DFT (PBEsol) run on ScTiRe₄ intermetallic (No. 216) finished: K_0 = 256 GPa
DFT (PBEsol) run on B₃N₂P (No. 21) finished: K_0 = 268 GPa
HSE06 hybrid DFT run on BaPdPbSi₂ (barium palladium lead silicide) (No. 107) finished: K_0 = 69 GPa
DFT (PBEsol) run on Co₃PdMn₄ intermetallic (No. 229) finished: K_0 = 197 GPa